Computed values

Within HSE06-D3(BJ)//r2SCAN+rVV10, the reaction Ge-O-H* + ZrCl4 → Ge-O-ZrCl3* + HCl (next cycle's ligand exchange; following O-H* + GeCl4 → O-GeCl3* + HCl and then O-GeCl3* + H2O → O-GeCl2(OH)* + HCl and then O-GeCl2(OH)* + H2O → O-GeCl(OH)2* + HCl and then O-GeCl(OH)2* + H2O → O-Ge(OH)3* + HCl; the grafted Ge is bonded to one O of the surface) on (101) surface of α-cristobalite SiO₂ with 4.9 Q³ silanols per nm² (simulation cell of area 1.63 nm²) is found to have a slab LUMO energy relative to vacuum after the reaction step (any gaseous product removed) of -2.66 eV.